Q: What does r2SCAN meta-GGA give for Cu2Au8Zn3 [Cmmm]?
A: The mean Bader charge (Cu) is 0.34 e, the mean Bader charge (Au) is -0.34 e and the mean Bader charge (Zn) is 0.67 e.

Task: estimate the r2SCAN meta-GGA result for La$_6$Mg$_{23}$Se [#225].
Answer: mean Bader charge (La) 1.09 e, mean Bader charge (Mg) -0.22 e and mean Bader charge (Se) -1.52 e

Q: What does r²SCAN+rVV10 give for beta-antimony telluride?
A: The mean Bader charge (Sb) is 0.42 e and the mean Bader charge (Te) is -0.28 e.

Task: estimate the r²SCAN+rVV10 result for SrInBi [#156].
Answer: mean Bader charge (Sr) 1.38 e, mean Bader charge (In) -0.28 e and mean Bader charge (Bi) -1.09 e

Q: What does r²SCAN+rVV10 give for Cs$_3$Pb$_2$I$_2$Cl$_5$ [#139]?
A: The mean Bader charge (Cs) is 0.87 e, the mean Bader charge (Pb) is 1.25 e, the mean Bader charge (I) is -0.70 e and the mean Bader charge (Cl) is -0.74 e.

Task: estimate the r2SCAN meta-GGA result for TiAlGe [#129].
Answer: mean Bader charge (Ti) 0.94 e, mean Bader charge (Al) 1.04 e and mean Bader charge (Ge) -1.98 e

Q: What does r2SCAN meta-GGA give for MgZr3As4 [Cmmm]?
A: The mean Bader charge (Mg) is 1.68 e, the mean Bader charge (Zr) is 1.74 e and the mean Bader charge (As) is -1.72 e.

Q: What does r2SCAN meta-GGA give for La$_4$Rh$_2$Au$_5$ [#10]?
A: The mean Bader charge (La) is 1.57 e, the mean Bader charge (Rh) is -0.98 e and the mean Bader charge (Au) is -0.86 e.

Q: What does r2SCAN meta-GGA give for Sc$_2$H [#33]?
A: The mean Bader charge (H) is -1.07 e.

Task: estimate the r²SCAN+rVV10 result for NiZrSnSe$_3$ [#63].
Answer: mean Bader charge (Ni) 0.06 e, mean Bader charge (Zr) 1.92 e, mean Bader charge (Sn) 0.80 e and mean Bader charge (Se) -0.93 e

Task: estimate the r²SCAN+rVV10 result for Y6SnAs2Te3 [C2/m].
Answer: mean Bader charge (Y) 1.72 e, mean Bader charge (Sn) -1.99 e, mean Bader charge (As) -1.99 e and mean Bader charge (Te) -1.45 e

Task: estimate the r2SCAN meta-GGA result for V$_5$S$_4$ [#87].
Answer: mean Bader charge (V) 1.00 e and mean Bader charge (S) -1.25 e

Task: estimate the r²SCAN+rVV10 result for Y$_3$C [#71].
Answer: mean Bader charge (Y) 0.84 e and mean Bader charge (C) -2.53 e

Q: What does r2SCAN meta-GGA give for Hf$_2$FeCoIr$_2$In$_2$ [#115]?
A: The mean Bader charge (Hf) is 1.64 e, the mean Bader charge (Fe) is -0.13 e, the mean Bader charge (Co) is -0.28 e, the mean Bader charge (Ir) is -1.81 e and the mean Bader charge (In) is 0.38 e.

Task: estimate the r2SCAN meta-GGA result for Na$_2$Ca$_3$Ta$_2$O$_9$ [#155].
Answer: mean Bader charge (Na) 0.89 e, mean Bader charge (Ca) 1.58 e, mean Bader charge (Ta) 2.89 e and mean Bader charge (O) -1.37 e

Q: What does r2SCAN meta-GGA give for Ba2PdAu3In4 [P-4m2]?
A: The mean Bader charge (Ba) is 1.33 e, the mean Bader charge (Pd) is -0.74 e, the mean Bader charge (Au) is -1.11 e and the mean Bader charge (In) is 0.35 e.

Task: estimate the r2SCAN meta-GGA result for Sc4Rh2Ag [R-3m].
Answer: mean Bader charge (Sc) 1.49 e, mean Bader charge (Rh) -2.39 e and mean Bader charge (Ag) -1.19 e

Q: What does r²SCAN+rVV10 give for BaSrCdSb$_2$ [#36]?
A: The mean Bader charge (Ba) is 1.33 e, the mean Bader charge (Sr) is 1.38 e, the mean Bader charge (Cd) is 0.12 e and the mean Bader charge (Sb) is -1.41 e.

Task: estimate the r2SCAN meta-GGA result for SrAu$_4$As$_2$ [#136].
Answer: mean Bader charge (Sr) 1.47 e, mean Bader charge (Au) -0.26 e and mean Bader charge (As) -0.22 e

Q: What does r2SCAN meta-GGA give for NaMnHfS$_4$ [#8]?
A: The mean Bader charge (Na) is 0.88 e, the mean Bader charge (Mn) is 1.34 e, the mean Bader charge (Hf) is 2.26 e and the mean Bader charge (S) is -1.12 e.

Task: estimate the r2SCAN meta-GGA result for La$_2$CoPN [#11].
Answer: mean Bader charge (La) 1.58 e, mean Bader charge (Co) -0.03 e, mean Bader charge (P) -1.46 e and mean Bader charge (N) -1.67 e

Q: What does r²SCAN+rVV10 give for Y$_8$SnSb$_5$ [#82]?
A: The mean Bader charge (Y) is 1.50 e, the mean Bader charge (Sn) is -2.14 e and the mean Bader charge (Sb) is -1.97 e.

Q: What does r²SCAN+rVV10 give for Zr$_2$TaSe$_6$ [#12]?
A: The mean Bader charge (Zr) is 1.97 e, the mean Bader charge (Ta) is 1.83 e and the mean Bader charge (Se) is -0.96 e.

Task: estimate the r2SCAN meta-GGA result for Rb$_2$K$_2$RuO$_4$ [#12].
Answer: mean Bader charge (Rb) 0.82 e, mean Bader charge (K) 0.82 e, mean Bader charge (Ru) 1.42 e and mean Bader charge (O) -1.18 e

Task: estimate the r2SCAN meta-GGA result for Co$_2$Ni$_5$Rh$_4$ [#12].
Answer: mean Bader charge (Co) 0.25 e, mean Bader charge (Ni) 0.09 e and mean Bader charge (Rh) -0.24 e

Q: What does r2SCAN meta-GGA give for ZrNb$_4$Mo [#12]?
A: The mean Bader charge (Zr) is 0.99 e, the mean Bader charge (Nb) is -0.02 e and the mean Bader charge (Mo) is -0.93 e.

Q: What does r²SCAN+rVV10 give for C$_{12}$H$_{11}$ClN$_4$O$_2$Pd [#12]?
A: The mean Bader charge (Pd) is 0.83 e, the mean Bader charge (C) is 0.26 e, the mean Bader charge (O) is -0.67 e, the mean Bader charge (N) is -0.91 e, the mean Bader charge (H) is 0.16 e and the mean Bader charge (Cl) is -0.78 e.

Q: What does r2SCAN meta-GGA give for CaMgIn [#194]?
A: The mean Bader charge (Ca) is 1.30 e, the mean Bader charge (Mg) is 1.17 e and the mean Bader charge (In) is -2.48 e.

Q: What does r2SCAN meta-GGA give for SrMn$_2$PN$_2$ [#4]?
A: The mean Bader charge (Sr) is 1.58 e, the mean Bader charge (Mn) is 1.00 e, the mean Bader charge (P) is -0.96 e and the mean Bader charge (N) is -1.30 e.

Q: What does r2SCAN meta-GGA give for Fe$_6$ZnGe [#187]?
A: The mean Bader charge (Fe) is 0.09 e, the mean Bader charge (Zn) is -0.08 e and the mean Bader charge (Ge) is -0.47 e.

Task: estimate the r2SCAN meta-GGA result for KHS3 [P21].
Answer: mean Bader charge (K) 0.84 e, mean Bader charge (H) 0.14 e and mean Bader charge (S) -0.33 e

Task: estimate the r2SCAN meta-GGA result for ordered Ba$_{0.8}$Sr$_{0.2}$Zn [#123].
Answer: mean Bader charge (Ba) 1.04 e, mean Bader charge (Sr) 1.24 e and mean Bader charge (Zn) -1.08 e